First-principles data

According to HSE06 hybrid DFT, gallium tantalum oxide (GaTaO3) (space group R3m, No. 160) has a calculated direct band gap of 2.36 eV, a mass per unit volume of 7.77 g/cm^3 and an E_hull (compound itself excluded from the hull) of 227 meV per atom.

At the r2SCAN, from the Fermi surface level, Fe3Al4 (space group C2/m) shows a mean intraband plasma frequency of 1.57 eV.

According to HSE06 hybrid DFT, copper zinc tantalum nitride (CuZn2Ta2N5) (space group Cmc2_1, No. 36) has a calculated direct band gap of 3.02 eV and a calculated band-gap energy (incl. SOC) of 2.87 eV.

At the r2SCAN meta-GGA level, a (010)-oriented surface of sodium beryllium phosphide (NaBe4P3) (space group Cmcm, No. 63) shows an ionisation energy of 3.9 eV.

According to r2SCAN meta-GGA, a (111)-oriented surface of yttrium cobalt germanide (YCoGe2) (space group Cmcm, No. 63) (without spin polarization) has a workfunction of 3.9 eV.

According to r2SCAN+rVV10, GdMgZn2N16H32Cl8 (space group P2/m, No. 10) has an elastic shear modulus of 12 GPa and a modulus of elasticity of 32 GPa.

At the r2SCAN meta-GGA level, KCaSF (space group Pnma, No. 62) shows a mass per unit volume of 2.21 g/cm^3, an E_hull (compound itself excluded from the hull) of 96 meV per atom and a cohesion energy of 4.29 eV per atom.

At the r2SCAN+rVV10 level, LiLa2FeO6 (space group R-3) shows an elastic shear modulus of 64 GPa and a modulus of elasticity of 166 GPa.

At the r2SCAN+U level, nickel cobalt oxide (Ni18Co5O24) (space group P-3m1, No. 164) shows a mass per unit volume of 6.59 g/cm^3 and an E_hull (compound itself excluded from the hull) of 24 meV per atom.

At the r2SCAN+U level, chromium tungsten oxide (Cr2W2O9) (space group R-3c, No. 167) shows an elastic shear modulus of 128 GPa and a modulus of elasticity of 318 GPa.

At the r2SCAN meta-GGA level, vanadium sulfide (VS) (space group Cmcm, No. 63) shows a mass per unit volume of 4.32 g/cm^3, an E_hull (compound itself excluded from the hull) of 62 meV per atom and a cohesion energy of 5.07 eV per atom. In experiments on VS (phase not stated), the density is 4.89 g/cm³ (specific gravity).

According to the study of doping limits (r2SCAN, against HSE06's band edges), TeO3 (space group Pnma) has a p-type doping limit above the VBM of 1.17 eV and an n-type pinning energy below the CBM of -2.02 eV.